1. C12H32CuF2N4O4 (P-1): r2SCAN+rVV10 nearest neighbours (H–O) 0.98 Å, nearest neighbours (N–H) 1.03 Å, nearest neighbours (H–C) 1.09 Å, nearest neighbours (H–F) 1.51 Å, nearest neighbours (N–Cu) 2.01 Å
2. GaIn3Au12 (P4/mmm): r²SCAN nearest neighbours (Au–Au) 2.87 Å, nearest neighbours (Au–Ga) 2.87 Å, nearest neighbours (Au–In) 2.96 Å
3. PaCrAsO6 (P-31c): r2SCAN+U nearest neighbours (Cr–O) 2.00 Å, nearest neighbours (As–O) 2.02 Å, nearest neighbours (Pa–O) 2.17 Å
4. K2C3O5N4 (P21/c): r²SCAN nearest neighbours (C–O) 1.25 Å, nearest neighbours (O–N) 1.25 Å, nearest neighbours (N–N) 1.31 Å, nearest neighbours (C–N) 1.36 Å, nearest neighbours (K–O) 2.74 Å
5. GaZn7Ag4 (P-3m1): r²SCAN nearest neighbours (Zn–Zn) 2.67 Å, nearest neighbours (Ag–Zn) 2.76 Å, nearest neighbours (Zn–Ga) 2.76 Å
6. tetragonal CsPb2Br5 (I4/mcm): r2SCAN+rVV10 nearest neighbours (Pb–Br) 2.93 Å, nearest neighbours (Cs–Br) 3.67 Å
7. LaOHS (P2_1/m): r²SCAN nearest neighbours (O–H) 0.97 Å, nearest neighbours (La–O) 2.49 Å, nearest neighbours (La–S) 2.89 Å
8. Zn2NaRbF6 (P4/mmm): r²SCAN nearest neighbours (Zn–F) 1.98 Å, nearest neighbours (Na–F) 2.78 Å, nearest neighbours (Rb–F) 2.86 Å
9. Sn3MnNa3Se8 (R-3m): r2SCAN+rVV10 nearest neighbours (Mn–Se) 2.68 Å, nearest neighbours (Sn–Se) 2.74 Å, nearest neighbours (Na–Se) 2.95 Å
10. NaMnPO4 (Cmcm): r2SCAN+U nearest neighbours (P–O) 1.53 Å, nearest neighbours (Mn–O) 2.09 Å, nearest neighbours (Na–O) 2.27 Å
11. SnAu2Ag3 (Fddd): r²SCAN nearest neighbours (Ag–Ag) 2.93 Å, nearest neighbours (Ag–Au) 2.93 Å, nearest neighbours (Au–Sn) 2.93 Å
12. AgCoRuF6 (P-31c): r2SCAN+U nearest neighbours (Ru–F) 2.01 Å, nearest neighbours (Co–F) 2.05 Å, nearest neighbours (Ag–F) 2.44 Å